- indium zinc oxide (amorphous, 1 In per 5 Zn), O atom (neighbours Zn at 1.94 Å (which has 3 O), Zn at 2.00 Å (4 O), Zn at 2.00 Å (4 O), Zn at 2.09 Å (4 O); 2.35 Å from the defect) at an O vacancy (charge +2; the missing O was bonded to 4 Zn; nearest metals Zn at 2.0 Å, Zn at 2.4 Å, Zn at 2.4 Å, Zn at 2.5 Å and Zn at 3.2 Å): r²SCAN ΔSCF (remark: not checked against measurements; a learned potential made the glass; includes a lasting rearrangement of the glass; without the cell's charged background, about 0.2 eV higher per unit of positive charge) O 1s chemical shift in binding energy, referenced to the average of all O sites in the defect-free film 0.46 eV
- model 2 of the amorphous HfO2/amorphous SiO2 heterostructure, O atom (bonded to 3 Hf at 2.04 to 2.22 Å; 6.1 Å into the amorphous HfO2 from the interface) in a stack: r²SCAN ΔSCF on HSE06 geometries (remark: atoms' shifts narrowly missed their lab check; one small model of the interface) ΔBE(O 1s) vs. the amorphous HfO2 interior mean 0.25 eV
- (100)-oriented orthorhombic Hf0.5Zr0.5O2 on amorphous SiO2, O atom (bonded to 2 Zr at 2.03 to 2.09 Å and 1 Hf at 2.23 Å; 2.2 Å from the defect's centre; 2.8 Å into the orthorhombic Hf0.5Zr0.5O2 from the interface) at an O vacancy (charge +2; 1.8 Å into the orthorhombic Hf0.5Zr0.5O2 from the interface) in a stack: r²SCAN ΔSCF on HSE06 geometries (remark: atoms' shifts narrowly missed their lab check; one small model of the interface; the alloy is an ordered stand-in) core-level O 1s binding-energy shift (relative to the mean line inside the orthorhombic Hf0.5Zr0.5O2 without the defect) 0.30 eV
- bare W(110), O atom (in OH; bonded to H, and to 3 W of the surface; one of 2 alike) of reacted H2O2 (split into 2 × OH (on W)), coverage 0.88 per nm²: PBEsol ΔSCF on r²SCAN+rVV10 geometries (remark: not checked against measurements; other products may be lower) O 1s core-electron binding energy shift (ΔCEBE) relative to O bonded to H and O in the free H2O2 molecule, corrected by adding the adsorbate-free surface's work function -3.21 eV
- a-InGaZnO4 cooled at a rate of 3 × 10¹² K/s, O atom (of those within 4 Å) whose 1s level changes most at an O vacancy (charge 0): HSE06 ΔSCF on r²SCAN geometries (remark: not checked against measurements; a learned potential made the glass; some sites may ionize in a larger cell; some sites include a lasting rearrangement of the glass) average O 1s chemical shift from the mean oxygen binding energy in the defect-free film (27 sites) -0.12 eV, O 1s BE shift vs. the defect-free film's O mean (lowest of 27 sites) -0.81 eV, highest O 1s core-level shift among 27 sites, relative to the mean O 1s binding energy of the defect-free film 1.01 eV, 1-standard-deviation spread of the O 1s XPS chemical shift over 27 sites 0.48 eV, O 1s core-level shift (CLS) from the mean O 1s binding energy of the defect-free film, averaged over the 3 sites with 2 Ga and 2 Zn nearest neighbours 0.53 eV, mean shift in O 1s core-electron binding energy (ΔCEBE) across the 6 sites whose first coordination shell is 1 In, 1 Ga and 1 Zn, measured from the O average in the defect-free film -0.43 eV
- amorphous In-Zn oxide (In:Zn = 5:1), random atom, defect-free: HSE06 ΔSCF on r²SCAN geometries (remark: not checked against measurements; a learned potential made the glass) highest O 1s core-level shift among 16 sites, relative to the mean O 1s binding energy of the defect-free film 0.56 eV, 1-standard-deviation spread of the O 1s XPS chemical shift over 16 sites 0.37 eV, mean O 1s core-level binding-energy shift over the 6 sites bonded to 3 In (relative to the O mean in the defect-free film) -0.13 eV, O 1s core-level shift (CLS) from the mean O 1s binding energy of the defect-free film, averaged over the 4 sites with 3 In and 1 Zn nearest neighbours 0.06 eV, mean O 1s core-level binding-energy shift over the 5 sites bonded to 4 In (relative to the O mean in the defect-free film) 0.38 eV, average Zn 2p chemical shift from the mean zinc binding energy in the defect-free film (4 sites) 0.01 eV
- Ru(0001), with a quarter layer of O in hcp hollows (2×2), O atom (bonded to C, and to Ru of the surface) of intact adsorbed CO2, coverage 0.99 per nm²: PBEsol ΔSCF on r²SCAN+rVV10 geometries (remark: not checked against measurements) O 1s binding energy plus the adsorbate-free surface's work function minus the 1s binding energy of O bonded to C in gaseous CO2 -1.96 eV
- amorphous In-Ga-Zn-O (In:Ga:Zn = 3:2:1), O atom (of a hydroxyl; neighbours Ga at 1.92 Å (which has 5 O), In at 2.26 Å (6 O), In at 2.54 Å (6 O); H at 1.028 Å; 1.03 Å from the defect) at interstitial H (charge -1; as a hydroxyl; nearest metals Ga at 2.3 Å, Zn at 2.5 Å, Ga at 2.6 Å, In at 2.8 Å and In at 2.8 Å): LAK ΔSCF on r²SCAN geometries (remark: a learned potential made the glass; metals trap two of the electrons, and in HSE06 such forms are almost never as stable as charge +1; includes a lasting rearrangement of the glass; without the cell's charged background, about 0.2 eV higher per unit of positive charge) O 1s chemical shift in binding energy, referenced to the average of all O sites in the defect-free film 1.41 eV
- SiO2 on Si0.75Ge0.25(001) strained to Si, O atom (bonded to 2 Si at 1.61 Å with an angle of 158°; 3.4 Å from the defect's centre; 2.2 Å into the amorphous SiO2 from the interface) at interstitial H (charge +1; 4.5 Å into the amorphous SiO2 from the interface) in a stack: r²SCAN ΔSCF on HSE06 geometries (remark: atoms' shifts narrowly missed their lab check; one small model of the interface; the alloy is an ordered stand-in) O 1s core-level shift relative to the same atom in the defect-free structure 0.59 eV
- amorphous In-Ga-Zn-O (In:Ga:Zn = 3:1:2), O atom (of a hydroxyl; neighbours In at 2.16 Å (which has 6 O), In at 2.17 Å (6 O), Zn at 2.25 Å (5 O); H at 0.981 Å; 0.98 Å from the defect) at interstitial H (charge -1; as a hydroxyl; nearest metals Zn at 2.2 Å, In at 2.5 Å, In at 2.7 Å, Ga at 3.3 Å and Ga at 3.3 Å): HSE06 ΔSCF on r²SCAN geometries (remark: a learned potential made the glass; the structure isn't a minimum in HSE06; it may ionize in a larger cell; metals trap two of the electrons, and in HSE06 such forms are almost never as stable as charge +1; includes a lasting rearrangement of the glass; without the cell's charged background, about 0.2 eV higher per unit of positive charge) O 1s chemical shift in binding energy, referenced to the average of all O sites in the defect-free film 1.67 eV
- amorphous In-Ga-Zn-O (In:Ga:Zn = 2:3:1), O atom (of a hydroxyl; neighbours Ga at 1.86 Å (which has 4 O), Ga at 2.18 Å (5 O); H at 0.990 Å; 0.99 Å from the defect) at interstitial H (charge -1; as a hydroxyl; nearest metals Ga at 2.5 Å, Ga at 2.6 Å, Ga at 2.6 Å, In at 2.9 Å and In at 2.9 Å): r²SCAN ΔSCF (remark: a learned potential made the glass; it may ionize in a larger cell; metals trap two of the electrons, and in HSE06 such forms are almost never as stable as charge +1; without the cell's charged background, about 0.2 eV higher per unit of positive charge) O 1s chemical shift in binding energy, referenced to the average of all O sites in the defect-free film 0.75 eV
- amorphous Al2O3 on the (-201) surface of β-Ga2O3, mean line of the regular O atoms inside the amorphous Al2O3 in a stack: HSE06 ΔSCF (remark: one small model of the interface; the glass has partly ordered; includes this model's interface dipole) O 1s photoemission peak shift on the binding-energy scale, measured from the mean position inside the β-Ga2O3 0.06 eV
- amorphous In-Ga-Zn-O (In:Ga:Zn = 1:3:2), O atom (of a hydroxyl; neighbours Ga at 1.91 Å (which has 4 O), Zn at 2.02 Å (4 O), In at 2.53 Å (5 O); H at 0.975 Å; 0.98 Å from the defect) at interstitial H (charge +1; as a hydroxyl; nearest metals Ga at 2.4 Å, Zn at 2.5 Å, Ga at 2.9 Å, In at 3.0 Å and In at 3.0 Å): LAK ΔSCF on r²SCAN geometries (remark: a learned potential made the glass; without the cell's charged background, about 0.2 eV higher per unit of positive charge) O 1s chemical shift in binding energy, referenced to the average of all O sites in the defect-free film 2.03 eV
- monoclinic ZrO2 (space group P21/c), interstitial Zr, charge +4, atom: O with 4 Zr at 1.98 to 2.28 Å, 2.0 Å from the defect: HSE06 ΔSCF on r²SCAN geometries (remark: such values missed their lab check) O 1s XPS chemical shift vs. the equivalent site in the defect-free crystal 1.75 eV, O 1s core-level shift with respect to the site-averaged pristine bulk value 1.50 eV
- HfO2/SiO2 on (001) Si0.75Ge0.25 coherently strained to silicon, O atom (bonded to 3 Hf at 1.95 to 2.23 Å; 0.1 Å into the amorphous SiO2 from the SiO2/HfO2 interface nearest the channel's lower face) in a stack: HSE06 ΔSCF (remark: atoms' shifts narrowly missed their lab check; one small model of the interface; the alloy is an ordered stand-in) O 1s binding energy shift with respect to the average peak position within the amorphous SiO2 on the upper surface of the channel -1.05 eV
- amorphous Al2O3 on bixbyite In2O3(001), O atom (bonded to 4 In at 2.15 to 2.22 Å; 4.2 Å from the defect's centre; 2.7 Å into the bixbyite In2O3 from the interface) at an O vacancy with added 2 F (charge 0; 0.8 Å into the amorphous Al2O3 from the interface) in a stack: r²SCAN ΔSCF on HSE06 geometries (remark: atoms' shifts narrowly missed their lab check; one small model of the interface; includes a wider rearrangement of the stack) O 1s core-level shift relative to the same atom in the defect-free structure 0.42 eV
- alpha-quartz SiO2 (space group P3221), C on Si's site next to a vacancy of O, charge -2, atom: O with 1 C at 1.45 Å and 1 Si at 1.61 Å, 1.3 Å from the defect: r²SCAN ΔSCF (remark: such values missed their lab check) ΔEB(O 1s) relative to the perfect crystal -2.52 eV, initial-state O 1s binding-energy shift with respect to the pristine crystal -1.95 eV, final-state contribution to the O 1s core-level shift relative to the perfect crystal -0.57 eV
- adsorbate-free Ir (111) facet, O atom (bonded to Ru) of intact adsorbed RuO4, adsorbed at a surface density of 0.98 × 10¹⁴ per cm²: PBEsol ΔSCF on r²SCAN+rVV10 geometries (remark: not checked against measurements; at best metastable, as a reacted form is lower) O 1s binding energy plus the adsorbate-free surface's work function minus the 1s binding energy of O bonded to Ru in gaseous RuO4 -4.41 eV
- amorphous In-Ga-Zn-O (In:Ga:Zn = 1:4:1), O atom (neighbours Ga at 1.87 Å (which has 4 O), Ga at 2.04 Å (6 O), In at 2.08 Å (5 O)), quenched, defect-free, sample ID 2: HSE06 ΔSCF on r²SCAN geometries (remark: not checked against measurements; a learned potential made the glass) O 1s chemical shift in binding energy, referenced to the average of all O sites in the defect-free film -0.19 eV
- Mo(110)-(2×1)-O (θ = 1/2, 3-fold hollow sites), O atom (bonded to C, and to Mo of the surface) of intact adsorbed tricarbonyl(1,3-cyclohexadiene)ruthenium, adsorbed at a surface density of 0.89 × 10¹⁴ per cm²: r²SCAN ΔSCF on r²SCAN+rVV10 geometries (remark: not checked against measurements; at best metastable, as a reacted form is lower) core-level O 1s binding-energy shift (relative to O bonded to C in gaseous Ru(chd)(CO)3, after adding the adsorbate-free surface's work function) -2.81 eV, initial-state part of the O 1s shift (relative to O bonded to C in gaseous Ru(chd)(CO)3, after adding the adsorbate-free surface's work function) 0.29 eV, final-state (screening) part of the O 1s shift (relative to O bonded to C in gaseous Ru(chd)(CO)3, after adding the adsorbate-free surface's work function) -3.10 eV
- atomistic model 3 of SiO2 on the (001) surface of silicon, added O atom (bonded to 1 H at 0.97 Å and 1 Si at 1.64 Å with an angle of 119°; 0.1 Å into the amorphous SiO2 from the interface) at a Si dangling bond (backed by three Si, a centre of the Pb family) with added OH (charge 0; 0.3 Å into the Si from the interface) in a stack: PBEsol ΔSCF on HSE06 geometries (remark: atoms' shifts narrowly missed their lab check; one small model of the interface; includes a wider rearrangement of the stack; atoms move off their sites) O 1s CLS vs. mean BE inside defect-free a-SiO2 -1.42 eV, initial-state component of the O 1s binding-energy shift, referenced to the average peak position inside the pristine a-SiO2 -0.44 eV, O 1s CLS, screening part (ref. mean line inside defect-free a-SiO2) -0.98 eV
- bixbyite indium oxide, Ga substitutional on In neighboring F at an interstitial site, charge -1, on the In site with 6 O at 2.18 Å, atom: O with 1 Ga at 1.92 Å, 3 In at 2.18 to 2.37 Å and 1 F at 2.47 Å, 1.9 Å from the defect: PBEsol ΔSCF on r²SCAN geometries (remark: such values missed their lab check) ΔEB(O 1s) relative to the perfect crystal -0.71 eV
- Al2O3 film on the Ga-terminated GaAs(001) substrate, O atom (bonded to 4 Al at 1.88 to 2.19 Å; 3.4 Å into the amorphous Al2O3 from the interface) in a stack: PBEsol ΔSCF on HSE06 geometries (remark: atoms' shifts narrowly missed their lab check; one small model of the interface) ΔBE(O 1s) vs. the amorphous Al2O3 interior mean 0.02 eV, initial-state ΔBE(O 1s) vs. mean line in the a-Al2O3 interior 0.30 eV, O 1s final-state shift vs. the mean BE inside the a-Al2O3 layer -0.28 eV
- amorphous In-Ga-Zn-O (In:Ga:Zn = 1:1:4), O atom (neighbours Zn at 1.91 Å (which has 4 O), Zn at 1.98 Å (4 O), Zn at 1.99 Å (4 O); 3.39 Å from the defect) at an O vacancy holding one H (charge -1; as H on metal; the missing O was bonded to 1 In and 2 Zn; nearest metals Zn at 1.9 Å, Zn at 1.9 Å, In at 2.5 Å, Zn at 3.0 Å and Ga at 3.1 Å): r²SCAN ΔSCF (remark: not checked against measurements; a learned potential made the glass; metals trap two of the electrons, and in HSE06 such forms are almost never as stable as charge +1; includes a lasting rearrangement of the glass; without the cell's charged background, about 0.2 eV higher per unit of positive charge) O 1s chemical shift in binding energy, referenced to the average of all O sites in the defect-free film -0.80 eV